First-principles data

Task: estimate the r2SCAN result for Cs<sub>2</sub>CoO<sub>3</sub> in Cmcm, no. 63.
Answer: net magnetization 0.00 μ_B/atom

Q: What does PBEsol give for CeThN<sub>3</sub> in C2/m, no. 12?
A: The net magnetization is 0.00 μ_B/atom.

Task: estimate the r2SCAN result for LaNiGeN in P4/nmm, no. 129 (remark: the magnetic order is undecided).
Answer: net magnetization 0.00 μ_B/atom

Task: estimate the r²SCAN+rVV10 result for Ta<sub>3</sub>CN in P6<sub>3</sub>mc, no. 186.
Answer: net magnetization 0.00 μ_B/atom